Calculated properties

[r2SCAN+rVV10] hexagonal La3 Sb5 Ti1 (P6₃/mcm), Hf substitutional on Ti, substitution level 1/4: ΔE_sub = -0.25 eV